Simulation summary

[r2SCAN] tetragonal In2CuAsS2 (#119): avg. Bader vol. (Cu) = 14.8 Å³, avg. Bader vol. (In) = 20.8 Å³, avg. Bader vol. (As) = 31.4 Å³, avg. Bader vol. (S) = 26.7 Å³
[r2SCAN+rVV10] monoclinic potassium lithium indium iodide (KLiInI3) (#11): avg. Bader vol. (K) = 22.8 Å³, avg. Bader vol. (Li) = 4.1 Å³, avg. Bader vol. (In) = 34.3 Å³, avg. Bader vol. (I) = 54.7 Å³
[r2SCAN] cubic ScCo2Al intermetallic (#225): avg. Bader vol. (Sc) = 9.4 Å³, avg. Bader vol. (Co) = 17.6 Å³, avg. Bader vol. (Al) = 8.0 Å³
[r2SCAN] monoclinic Eu(CH3ON)2(HCO2)3 (#5): avg. Bader vol. (N) = 17.2 Å³, avg. Bader vol. (H) = 4.9 Å³, avg. Bader vol. (Eu) = 14.9 Å³, avg. Bader vol. (C) = 6.5 Å³, avg. Bader vol. (O) = 16.2 Å³
[r2SCAN] Sc3TiZn4 (P4/mmm): avg. Bader vol. (Sc) = 12.2 Å³, avg. Bader vol. (Ti) = 13.1 Å³, avg. Bader vol. (Zn) = 23.0 Å³
[r2SCAN] AgSb5O13 (Cmcm): avg. Bader vol. (Ag) = 21.8 Å³, avg. Bader vol. (Sb) = 9.0 Å³, avg. Bader vol. (O) = 13.6 Å³
[r2SCAN+rVV10] orthorhombic Tl2LiPS4 (#70): avg. Bader vol. (Li) = 3.4 Å³, avg. Bader vol. (Tl) = 32.5 Å³, avg. Bader vol. (P) = 9.8 Å³, avg. Bader vol. (S) = 30.3 Å³
[r2SCAN] FeNi6Rh2 (C2/m): avg. Bader vol. (Fe) = 9.9 Å³, avg. Bader vol. (Ni) = 10.8 Å³, avg. Bader vol. (Rh) = 14.7 Å³
[r2SCAN+rVV10] triclinic C24H28F10N2O6 (#2): avg. Bader vol. (C) = 7.6 Å³, avg. Bader vol. (H) = 6.0 Å³, avg. Bader vol. (O) = 13.1 Å³, avg. Bader vol. (N) = 16.6 Å³, avg. Bader vol. (F) = 15.8 Å³
[r2SCAN+rVV10] trigonal thallium silver bismuth bromide (TlAgBiBr6) (#163): avg. Bader vol. (Tl) = 26.9 Å³, avg. Bader vol. (Ag) = 18.7 Å³, avg. Bader vol. (Bi) = 22.0 Å³, avg. Bader vol. (Br) = 37.2 Å³
[r2SCAN] LaAu6Al3 (P1): avg. Bader vol. (La) = 22.0 Å³, avg. Bader vol. (Au) = 25.2 Å³, avg. Bader vol. (Al) = 7.5 Å³
[r2SCAN] YScAu4Ga2 (R-3m): avg. Bader vol. (Y) = 14.4 Å³, avg. Bader vol. (Sc) = 10.1 Å³, avg. Bader vol. (Au) = 23.6 Å³, avg. Bader vol. (Ga) = 15.7 Å³